Computed values

[r²SCAN] LiRh3Cu4In8 in Pm-3m, (110) surface (remark: on the LiRhCu2In4 side of (110), C next to Rh, O to In and Li): adsorption energy ΔE_ads of CO2 dissociated into neighboring fragments, calculated with r2SCAN = -1.05 eV
[r²SCAN] (100)-oriented ordered Li2Rh2Pd4Ge1.5Si1.5 surface in C2/m, no. 12 (remark: on (100), C next to Pd, O to Pd and Si): adsorption energy ΔE_ads of CO2 dissociated into neighboring fragments, calculated with r2SCAN = 0.00 eV